rev-vdW-DF2//PBE0-D3(BJ) predicts that the gas-phase reaction cyclo[CH(SiI3)CHCHCHCH] → cyclo[C(SiI2)CHCHCHCH] + HI (remark: not checked against measurements) has a reaction enthalpy at 298 K of 231.7 kJ/mol.
ωB97M-V//PBE0-D3(BJ) gives the gas-phase reaction SiMe3(NEt2) + HF → SiMe2F(NEt2) + CH4 a reaction enthalpy at 298 K of -163.1 kJ/mol, a Gibbs energy of reaction at 298 K and 1 bar of -162 kJ/mol, a Gibbs energy of reaction at 500 K and 1 bar of -161 kJ/mol and a Gibbs energy of reaction at 700 K and 1 bar of -159 kJ/mol.
r2SCAN-D4//PBE0-D3(BJ) gives the gas-phase reaction Hf(CH3O)(MeCp)2(CH3) → Hf(CH3O)(MeCp)(CH3) + MeCp (remark: not checked against measurements) a reaction enthalpy at 298 K of 366.8 kJ/mol.
CCSD(T)//PBE0-D3(BJ) predicts that the gas-phase reaction SiMe3(NMe2) + NH3 → SiMe2(NH2)(NMe2) + CH4 has a reaction enthalpy at 298 K of -66.9 kJ/mol.
r2SCAN-D4//PBE0-D3(BJ) predicts that the gas-phase reaction CoHF → Co + HF (remark: not checked against measurements) has a reaction enthalpy at 298 K of 181.5 kJ/mol.
r2SCAN+rVV10//PBE0-D3(BJ) predicts that the gas-phase reaction CH2CHCHCCCH2 → CH2CHCCCCH2 + H has a reaction enthalpy at 298 K of 344.2 kJ/mol.
PW6B95-D3(BJ)//ωB97X-D3(BJ) gives the silyl-transfer reaction MoCl4 + SiH4 → Mo(SiH3)Cl3 + HCl in the gas phase (remark: not checked against measurements) a reaction enthalpy at 298 K of 81.0 kJ/mol.
r2SCAN-D4//PBE0-D3(BJ) predicts that the gas-phase reaction CH2CHNCH2 → CH2NH + C2H2 (remark: not checked against measurements) has a reaction enthalpy at 298 K of 176.2 kJ/mol.
ωB97M-V//ωB97X-D3(BJ) gives the gas-phase reaction MoOF4 + SiH(OSiH3)3 → Mo(Si(OSiH3)3)(OH)F4 (second reactant: a molecular model of a hydride; surface modeled: silica) (remark: not checked against measurements; a species has a lower, rearranged form) a reaction enthalpy at 298 K of 77.8 kJ/mol, a Gibbs energy of reaction at 100 °C and 1 bar of 143.1 kJ/mol, a Gibbs energy of reaction at 200 °C and 1 bar of 160.3 kJ/mol, a Gibbs energy of reaction at 300 °C and 1 bar of 177.2 kJ/mol and a Gibbs energy of reaction at 400 °C and 1 bar of 193.8 kJ/mol.
PW6B95-D3(BJ)//ωB97X-D3(BJ) gives the gas-phase addition MoO2Cl2 + HCHO → Mo(HCOO)(OH)Cl2 (remark: not checked against measurements) a reaction enthalpy at 298 K of -49.8 kJ/mol.
r2SCAN-D4//ωB97X-D3(BJ) gives the gas-phase protolysis Pt(MeCp)(CH3)3 + N2H4 → Pt(NH2NH)(MeCp)(CH3)2 + CH4 (remark: the same calculation in ωB97M-V missed its lab check on transition metals' reaction enthalpies) a reaction enthalpy at 298 K of -21.9 kJ/mol.
PW6B95-D3(BJ)//ωB97X-D3(BJ) gives the gas-phase reaction MoOCl4 + Si(OH)(OSiH3)3 → Mo(OSi(OSiH3)3)(OH)Cl4 (second reactant: a molecular model of a lone silanol; surface modeled: silica) (remark: not checked against measurements) a reaction enthalpy at 298 K of 7.3 kJ/mol.
CCSD(T)//PBE0-D3(BJ) gives the gas-phase reaction Ti(NMe2)4 + H2 → TiH(NMe2)3 + HNMe2 (remark: not checked against measurements) a reaction enthalpy at 298 K of 94.9 kJ/mol.
PBE0-D3(BJ) predicts that the gas-phase reaction Al(CH3)2Cp → Al(CH3) + cyclo[CH(CH3)CHCHCHCH] (remark: not checked against measurements) has a reaction enthalpy at 298 K of 237.2 kJ/mol and a reaction entropy at 298 K and 1 bar of 138 J/(mol K).
ωB97M-V//PBE0-D3(BJ) gives the gas-phase reaction Rh(Me-amd)3 + H2 → RhH(Me-amd)2 + HMe-amd (Me-amd: N,N'-dimethylacetamidinato) (remark: not checked against measurements) a reaction enthalpy at 298 K of 31.6 kJ/mol, a Gibbs energy of reaction at 298 K and 1 bar of 12 kJ/mol, a Gibbs energy of reaction at 500 K and 1 bar of -3 kJ/mol and a Gibbs energy of reaction at 700 K and 1 bar of -18 kJ/mol.
ωB97M-V//PBE0-D3(BJ) predicts that the gas-phase reaction Al(Me-amd)(C2H5)2 → Al(Me-amd) + CH3CH2CH2CH3 (Me-amd: N,N'-dimethylacetamidinate) (remark: not checked against measurements) has a reaction enthalpy at 298 K of 147.9 kJ/mol.